DFT results

With r2SCAN, we obtain for Y2CuSi3 [P6/mmm, no. 191] an energy of formation of -0.79 eV/atom.

With r2SCAN+D4, we obtain for lanthanum sulfobromide (LaSBr) [P21/c, no. 14] an energy of formation of -2.46 eV/atom.